Crystal & Space group & System & Theory & Result \\
\hline
CuHg2AlTe3Se & Pc & - & PET-OMat-S (machine-learned potential) & G$_{VRH}$ 16.94 GPa; Hill-averaged Young's modulus 44.79 GPa; maximum phonon frequency at Γ (simulation cell) 312.4 1/cm; formation energy referenced to the Pmn21 phases of CuHg$_{2}$AlTe$_{4}$ and CuHg$_{2}$AlSe$_{4}$ 9.522 meV/atom; Voigt-Reuss-Hill Poisson ratio ν$_{VRH}$ 0.323; polycrystalline longitudinal sound velocity 3.160 km/s \\
CaRu2Ga3 & Cmcm & - & GGA-PBEsol & D(E) averaged from about 0.4 eV below to about 0.4 eV above E$_{F}$ 0.580 states/eV per atom \\
SrCa4MgO6 & C2/m & - & vdW-DF-cx & direction-averaged hole mass m$_{h}$ (harmonic mean) 0.846 m_0 \\
In$_{2}$Al$_{2}$AsSb$_{3}$ & P3m1 & (11$\bar{2}$0) surface plane, 11.0 Å thick film & HSE06 hybrid DFT & calculated energy gap 1.47 eV \\